When a two-dimensional crystal of FeTaTe3 in P21/m (number of layers: 1) is calculated with BEEF-vdW, the net moment is 0.38 μB/atom.